Simulation summary

According to DD-RSH-CAM, a titanium dopant on a zinc site (Ti_Zn) in ordered Mg0.125Zn0.875Se in F-43m, No. 216 (an ordered alloy, on the 4b site with 4 Se neighbours at a mean 2.47 Å) (remark: a further charge may be stable; this method missed its lab check) has a maximum stable charge state of 2 e and a lowest thermodynamically stable charge state of 0.00 e. At the r2SCAN+rVV10 level, the band of the C-H stretch of CH2 bonded to C and three Mo (the lower in wavenumber of 2 such; one mode per cell) at the reacting site after the step Et* → CH2=CH2* + H* (earlier: Et is adsorbed alone) on pristine Mo(110) slab (1.1 nm² cell) (remark: such values missed their lab check in r2SCAN+rVV10; the product may have lower forms) shows a band position (harmonic approximation) of 2476 1/cm, a fundamental frequency in the Morse oscillator model of 2339 1/cm and a harmonic wavenumber with deuterium substituted for hydrogen of 1813 1/cm. According to rev-vdW-DF2, the reaction Rh(C2H4)2(acac)* → Rh(C2H4)(acac)* + C2H4* on Rh(111) precovered with 15.9 Zn per nm² (1.57 nm² cell, acac: acetylacetonate) has a TS Rh···C distance (bond cleavage) of 2.90 angstrom, a magnitude of the imaginary vibrational wavenumber at the saddle point, slab kept rigid of 90 1/cm, a net Bader charge of the adsorbate at the transition state of -0.52 e and a ΔZPE‡ (forward) of -0.10 eV. According to HSE06 on r2SCAN geometries, an O atom (bonded to 3 In and 1 Zn; 3.64 Å from the defect) at an O vacancy (charge +2; the missing O was bonded to 3 In; nearest metals In at 1.8 Å, In at 2.4 Å, In at 2.5 Å, In at 3.2 Å and In at 3.3 Å) in a-InGaZnO (In:Ga:Zn = 10:1:1) (remark: such values missed their lab check; a learned potential made the glass) has a NQCC C_Q for ¹⁷O of 3.49 MHz. According to HSE06 ΔSCF on r2SCAN+rVV10 geometries, a Cl atom (bonded to Hf, and to Si of the surface; one of 2 alike) of intact adsorbed HfCl4 on uncovered (100) face of Si0.5Ge0.5, reconstructed into asymmetric dimers with primitive (2×2) periodicity (coverage 0.82 per nm²) (remark: not checked against measurements; one random arrangement of the alloy) has an E_B(Cl 2p3/2) − E_B(Cl 2p3/2, Cl bonded to Hf in HfCl4 gas) of -1.46 eV. According to rev-vdW-DF2, O diffusion along the coherent interface of Cu(111) with two sheets of h-BN (matched at 1:1 surface cells, rotated by 0°, BN strained by 0.7% and 0.7%) (remark: the same calculation in r2SCAN missed its lab check; an idealized interface) has an E_segr vs the solute in its ground-state site in bulk Cu (<0 = bound) of -1.84 eV. At the DFT (r2SCAN) level, polar orthorhombic (Pca21) Hf0.5Zr0.5O2 with K on 6.25% of the cation sites and compensating vacancies on 4.69% of the O sites (stress-free, one quasi-random Hf15Zr15K2O61 cell, single domain, axis 1 the long one and 3 along the polarization as counted from fluorite) (remark: not checked against measurements; a more distorted form of the stress-free polar phase is lower) shows a piezoelectric tensor component e33 of -0.98 C/m², a piezoelectric tensor component e31 of -1.40 C/m², a piezoelectric tensor component e32 of -1.63 C/m², a piezoelectric tensor component e15 of -0.25 C/m² and a piezoelectric tensor component e24 of 0.47 C/m². At the r2SCAN+rVV10 level, the reaction Si-O + HBr → Si-Br + H-O of one molecule with one Si-O bond in normal-density SiO2 continuous random network generated by bond switching (at one 1.6 Å bond picked as typical, with the attacked Si bonded to 4 O, and the leaving O to 2 Si at an angle of 155° to the bond) (remark: not checked against measurements; the glass is a bond-switching model) shows a pre-reactive complex energy relative to the separated reactants (free molecule and empty glass) of 0.43 eV. According to DFT (r2SCAN), an In atom (with a share of the trapped electrons; neighbours O at 2.08, 2.11, 2.50 and 2.56 Å; nearest metal In at 2.97 Å; 1.64 Å from the defect) at an O vacancy (charge 0; the missing O was bonded to 4 In; nearest metals In at 1.6 Å, In at 2.2 Å, In at 2.2 Å, In at 2.6 Å and In at 3.6 Å) in amorphous oxide of In and Ga in the atomic ratio 2:1 (remark: not checked against measurements; a learned potential made the glass; with the core hole its sign may differ) has an In 1s XPS binding energy shift (initial-state approximation) referenced to the mean of all In sites in the defect-free film of 0.50 eV and an initial-state contribution to the In 1s binding energy shift, referenced to the same atom with no defect present of 0.46 eV. At the HISS level, Te on As's site next to a vacancy of As in zinc-blende GaAs in F-43m (net spin 1 μB at charge +1 and 0 μB at charge 0) (remark: one charge is never the lowest (negative U); one vibration describes it poorly; such values missed their lab check) shows an effective phonon energy ħΩ in charge state +1, along the +1/0 configuration coordinate of 10 meV, a Huang–Rhys factor S for relaxation in charge state 0 from the geometry of charge state +1 of 49, an effective phonon energy ħΩ in charge state 0, along the +1/0 configuration coordinate of 12 meV and an emission linewidth at 0 K for electron capture by the +1 charge state of 0.10 eV. According to DFT-PBEsol, the polar Pca2₁ phase of HfO2 with 6.25 cat.% La and H on 3.12% of anion sites (stress-free, one quasi-random Hf30La2O62H2 cell, lowest unconstrained path found for polarization reversal in 32 formula units) (remark: not checked against measurements) has a ferroelectric switching barrier of 40.3 meV per formula unit. According to DFT (r2SCAN), an O atom (bonded to 4 Zn; 2.56 Å from the defect) at interstitial H (charge -1; as H on metal; nearest metals Zn at 1.6 Å, In at 2.2 Å, Zn at 2.4 Å, Zn at 3.1 Å and In at 3.3 Å) in amorphous oxide of In and Zn in the atomic ratio 1:2 (remark: such values missed their lab check; a learned potential made the glass; usually not the lowest form at this charge) has a NQCC C_Q for ¹⁷O of -2.00 MHz and an EFG asymmetry parameter η of 0.73. According to rev-vdW-DF2//r2SCAN+rVV10, the etch step CHF3(g) → CF2 (near the surface, with no covalent bond to it) + F (on 1 Ti) + H (on 1 O), with the surface's Ti-O parted (CHF3 breaking its C-F bond) on bare anatase TiO2(001) (1.28 nm² cell) (remark: not checked against measurements; a higher saddle may lie on the way; other bonds change too; the saddle covers only a later part of the step; the saddle covers only part of the step; the surface is metastable, as it has a lower form) has a reverse barrier of 0.14 eV. According to DFT (r2SCAN), NbC in Fm-3m (in tension along [110], other stresses relaxed) (remark: past the first instability in r2SCAN) has a volumetric strain at a tensile strain of 25% of 11.5 %, a volumetric strain at a tensile strain of 27.5% of 12.8 %, a volumetric strain at a tensile strain of 30% of 14.4 %, a volumetric strain at a tensile strain of 32.5% of 15.8 %, a volumetric strain at a tensile strain of 35% of 17.5 % and a volumetric strain at a tensile strain of 37.5% of 19.0 %. At the r2SCAN+rVV10//rev-vdW-DF2 level, the surface reaction Si2H6* → SiH3SiH2* + H* over PtSi(011), Si-terminated, axes b < a < c, with a preadsorbed Cl density of 6.3 per nm² (1.58 nm² cell) (remark: the same calculation in rev-vdW-DF2 missed its lab check on clean surfaces' barriers; the surface itself rearranges) shows a transition-state energy relative to the separately adsorbed products of 0.46 eV. According to RPBE//rev-vdW-DF2, Ni(CH2CHCH2)Cp adsorbed on Al/Ni-terminated NiAl(110) precovered with 3.0 (Cp) per nm² (1.64 nm² cell) (remark: the same calculation in rev-vdW-DF2 missed its lab check on clean surfaces; the clean surface's cell may differ in width) has an adsorption energy difference from the bare surface (positive if weaker) of 0.20 eV.